{"formula": "Y2Hf3TiIr4", "sg": "C222", "xc": "PET-OMat-S (machine-learned potential)", "mean atomic volume [Å³/atom]": 21}
{"formula": "ScSbSe3", "sg": "P2_1/m", "xc": "HSE06+D3(BJ)", "mean atomic volume [Å³/atom]": 25}
{"formula": "BaRhPO6", "sg": "P312", "xc": "DFT-LDA", "remark": "doubtful", "mean atomic volume [Å³/atom]": 13}
{"formula": "Cs3ClBr2", "sg": "P-3m1", "xc": "MACE-MPA-0 (machine-learned potential)", "mean atomic volume [Å³/atom]": 47}
{"formula": "Ti3Ru5", "sg": "P-6m2", "xc": "DFT (PBEsol)", "mean atomic volume [Å³/atom]": 14}
{"formula": "KLiSeO4", "sg": "F-43m", "xc": "DFT (PBEsol)", "mean atomic volume [Å³/atom]": 19}
{"formula": "Hg2SSe", "sg": "I-42d", "xc": "PET-OMAD-S (machine-learned potential)", "mean atomic volume [Å³/atom]": 27}
{"formula": "Sr2AgAuPSb", "sg": "Cm", "xc": "rev-vdW-DF2", "mean atomic volume [Å³/atom]": 26}